DFT results

crystal; system; method; remark; ¹¹B Fermi contact term A_iso [MHz]; dipolar hyperfine coupling T of ¹¹B (A∥ = a_iso + 2T) [MHz]
hexagonal boron nitride; Be_B-Be_B associate, at the measured lattice, charge -1, spin 1/2, about C2 symmetry, nucleus: B with 3 N at 1.41 to 1.44 Å, 1.41 Å from the atom with the most spin; HSE06; in a test radical the isotropic part was over 25% off the all-electron value; -23.9; 3.37